Compound, Space group, Case, Functional, Remark, Result
tetragonal Sr5Ag intermetallic, P4/mmm, "+2% (100) biaxial strain, out-of-plane dimension fixed", DFT (r2SCAN), -, average nearest-neighbor distance 3.779 Å; smallest first-neighbour distance of strontium 3.468 Å; maximum distance from Sr to its first-shell neighbors 4.437 Å
MoWS6, P4mm, -, DFT-PBEsol, -, E_form -0.1 eV/atom
rhombohedral AgCu2Sn4 intermetallic, R-3m, -, PET-OMat-S (machine-learned potential), without LO-TO splitting, highest Γ-point phonon frequency 166 cm-1
tetragonal Mn4AuAl5 intermetallic, P4/mmm, -, PET-OMat-S (machine-learned potential), -, K0 138 GPa
Mo2Al3, I4/mmm, -, DFT (LDA), -, mean density of states in a window of roughly ±0.2 eV centred on EF 0.526 states/eV per atom
Sc2GaF9, P-3m1, -3.6% uniaxial strain along [0001], hybrid DFT (HSE06), doubtful, directionally averaged hole effective mass (harmonic mean) 3.027 m_e
orthorhombic W2MoGe2Si4, Fmm2, applied [001]–[100] shear of +3%, PET-OMat-S (machine-learned potential), -, strain energy 4.038 meV/atom; shearing stress 3.019 GPa
orthorhombic CuGe2SeTe2, Imm2, -, PET-OMat-S (machine-learned potential), -, K0 30 GPa
InGa3PSb3, Amm2, -3% biaxial strain in the (100) plane, DFT (r2SCAN), doubtful, k at 589 nm 1.024
triclinic AgGaP2SeS5, P1, -, rev-vdW-DF2, -, me* 0.28 m_e
orthorhombic BaSr3Ti4O12 (barium strontium titanium oxide), Amm2, -, LAK, -, me* 0.66 m_e
tetragonal Y2BiTe (yttrium bismuth telluride), P4/mmm, -, TM, doubtful: it includes the strain energy of another functional's geometry, total energy with respect to the R-3m-ordered phase -5.737 meV/atom